Simulation summary

[r²SCAN+rVV10] a bilayer of WSiGeN4 (N-Ge-N-W-N-Si-N from the bottom) on MoSi2N4 in AbBcBbA AcCbCcA stacking, sites lettered from the bottom, anions in capitals, strained to a common lattice (remark: not checked against measurements): energy above the AbBcBbA BaAcAaB stacking = 85.17 meV per unit cell, distance from the top atomic plane of the lower layer to the bottom atomic plane of the upper layer = 3.411 Å, out-of-plane potential difference (top minus bottom, in vacuum) = 548.3 mV